Computed values

rev-vdW-DF2 gives the reaction SiCl3F* → SiCl3* + F* on Si-terminated CoSi2(111) a r(F···Si) of the scissile bond in the transition structure of 1.73 Å, a magnitude of the TS imaginary frequency with the slab atoms held fixed of 145 cm^-1, a Q_ads^TS (Bader, net) of -0.38 e and a ZPE difference between transition state and initial state of -0.04 eV.
rev-vdW-DF2 predicts that the reaction SiF* → F* + Si* on Si-terminated NiSi2(111) has a r(F···Si) of the scissile bond in the transition structure of 1.84 Å, a magnitude of the TS imaginary frequency with the slab atoms held fixed of 145 cm^-1, a Q_ads^TS (Bader, net) of -0.25 e and a ZPE difference between transition state and initial state of -0.03 eV.
rev-vdW-DF2 gives SiH2F2* ⟶ SiH2F* + F* at the Si-terminated (011) facet of PtSi (lattice constants b < a < c) a r(F···Si) of the scissile bond in the transition structure of 1.87 Å, a magnitude of the TS imaginary frequency with the slab atoms held fixed of 223 cm^-1, a Q_ads^TS (Bader, net) of -0.28 e and a ZPE difference between transition state and initial state of -0.04 eV.
rev-vdW-DF2 gives SiClF2* ⟶ SiClF* + F* at the Si-terminated (011) facet of IrSi (lattice constants b < a < c) a r(F···Si) of the scissile bond in the transition structure of 1.93 Å, a magnitude of the TS imaginary frequency with the slab atoms held fixed of 52 cm^-1, a Q_ads^TS (Bader, net) of -0.12 e and a ZPE difference between transition state and initial state of -0.02 eV.
rev-vdW-DF2 predicts that the reaction SiHF2* → SiHF* + F* on Ru(0001) (remark: further bonds break past the saddle) has a r(F···Si) of the scissile bond in the transition structure of 2.34 Å, a magnitude of the TS imaginary frequency with the slab atoms held fixed of 157 cm^-1, a Q_ads^TS (Bader, net) of -0.19 e and a ZPE difference between transition state and initial state of -0.05 eV.
rev-vdW-DF2 gives cleavage of fluorine from surface-bound SiHF, with SiH and F both staying adsorbed, on Mo5Si3(110) terminated by silicon a r(F···Si) of the scissile bond in the transition structure of 2.60 Å, a magnitude of the TS imaginary frequency with the slab atoms held fixed of 93 cm^-1, a Q_ads^TS (Bader, net) of -0.79 e and a ZPE difference between transition state and initial state of -0.03 eV.
rev-vdW-DF2 gives the decomposition of chemisorbed or physisorbed SiHF to surface-bound SiH and F on Ni/Si-terminated NiSi(111) (remark: the surface itself rearranges) a r(F···Si) of the scissile bond in the transition structure of 1.74 Å, a magnitude of the TS imaginary frequency with the slab atoms held fixed of 78 cm^-1, a Q_ads^TS (Bader, net) of -0.13 e and a ZPE difference between transition state and initial state of -0.02 eV.
rev-vdW-DF2 gives the reaction SiHF* → SiH* + F* on Si-terminated NbSi2(10-12) (remark: the surface itself rearranges) a r(F···Si) of the scissile bond in the transition structure of 2.25 Å, a magnitude of the TS imaginary frequency with the slab atoms held fixed of 144 cm^-1, a Q_ads^TS (Bader, net) of -0.65 e and a ZPE difference between transition state and initial state of -0.03 eV.